K₄Cd₄As₂BiSb (I4mm) was studied in OFR2 (remark: doubtful: the gap is so narrow that the bands may be inverted), where its CBM effective mass equals 0.05 m_0.
Within HSE06@PBE, Mg₂NCl (R-3m) is found to have a calculated band gap Eg of 3.74 eV.
intermetallic Co₂Ag (I4/mmm) was studied in vdW-DF-cx, where its calculated band gap Eg equals 0.00 eV.
Within LDA (VWN), Hf3Co3GeSi2 (P-6) is found to have a calculated band gap Eg of 0.00 eV.